First-principles data

Q: What does GGA-PBEsol give for Rb$_{2}$NaAuO (space group P4/mmm) (remark: doubtful)?
A: The hole eff. mass (directional harmonic avg.) is 1.315 m₀.

Task: estimate the r2SCAN meta-GGA result for CsLi$_{2}$SbBr$_{6}$ (space group R-3).
Answer: hole eff. mass (directional harmonic avg.) 3.060 m₀

Q: What does mTASK give for In$_{4}$PAsSb$_{2}$ (space group Pmm2)?
A: The hole eff. mass (directional harmonic avg.) is 0.078 m₀.

Task: estimate the AM05 result for Ga$_{4}$BAs$_{5}$ (space group I-4).
Answer: hole eff. mass (directional harmonic avg.) 0.137 m₀

Q: What does GGA-PBEsol give for Li$_{2}$CuP (space group F-43m)?
A: The hole eff. mass (directional harmonic avg.) is 0.235 m₀, the shear modulus (VRH average) is 54.39 GPa, the isotropic Young's modulus in the Voigt–Reuss–Hill (VRH) scheme is 132.6 GPa, the elastic modulus C$_{11}$ is 116.5 GPa, the elastic modulus C$_{12}$ is 59.66 GPa and the elastic modulus C$_{44}$ is 83.87 GPa.

Task: estimate the LAK result for Be$_{4}$Br$_{6}$ICl (space group P1) (remark: doubtful).
Answer: hole eff. mass (directional harmonic avg.) 2.595 m₀

Task: estimate the GGA-PBEsol result for SrLi$_{6}$F$_{8}$ (space group R-3) (remark: doubtful).
Answer: hole eff. mass (directional harmonic avg.) 4.051 m₀

Task: estimate the r2SCAN+rVV10 result for LiHfPtGa (space group F-43m).
Answer: hole eff. mass (directional harmonic avg.) 0.565 m₀